{"formula": "ruthenium(0001) carrying a quarter monolayer of oxygen in hcp hollows, (2×2)", "case": "gain peak (mostly the antisymmetric deformation of CH3 bonded to Si) in the infrared difference spectrum (after less before, reacting groups only, field normal to the surface, 20 cm-1 line width) of the step SiMe3(NMe2) → SiMe3* + NMe2*, 1.0 nm² supercell", "xc": "r²SCAN+rVV10", "remark": "not checked against measurements; the product may have lower forms", "increase in infrared intensity per cell (equivalent single line of the same height) [km/mol]": 5.5}
{"formula": "H–Ge(111) (one Ge–H bond per surface Ge)", "case": "gain peak (mostly the rock of CH3 bonded to N; the lower in wavenumber of 2 such) in the infrared difference spectrum (after less before, reacting groups only, field normal to the surface, 20 cm-1 line width) of the step Ge-H* + Hf(NMe2)4 → Ge-Hf(NMe2)3* + HNMe2, 1.2 nm² supercell", "xc": "r²SCAN+rVV10", "remark": "not checked against measurements; the product may have lower forms", "increase in infrared intensity per cell (equivalent single line of the same height) [km/mol]": 4.6}